Calculated properties

## m-hafnium oxide, In_Hf–Li_i, -1 charge state, S = 1/2, symmetry close to C1
HSE06 results
remark: this charge is never the stable one
total spin-up minus spin-down population of the Hf atoms: 0.63 electrons
total spin-up minus spin-down population of the In atoms: 0.00 electrons
total spin-up minus spin-down population of the Li atoms: 0.01 electrons
total spin-up minus spin-down population of the O atoms: 0.35 electrons